CuZn(110) on a NiSi2(110) (fluorite type) substrate / r2SCAN+rVV10 / W_sep: 2.32 J m-2 / interfacial work of adhesion (bounded above by 2γ of the metal): 2.32 J m-2 / equilibrium wetting angle θeq: 64 degrees / film–substrate separation: 2.01 Å
FeP2(010) (Pnnm) on a Si2N2O(110) (Cmc21) substrate / r2SCAN+rVV10 / W_sep: 2.19 J m-2 / shortest distance across the interface: 1.67 Å / interface dipole: 0.00 eV